First-principles data

| Crystal | Space group | Case | Method | Magnetization M [Bohr magnetons per atom] |
|---|---|---|---|---|
| FePt2Ga | I4/mmm | uniaxially strained by +2% along [001] | WC | 0.83 |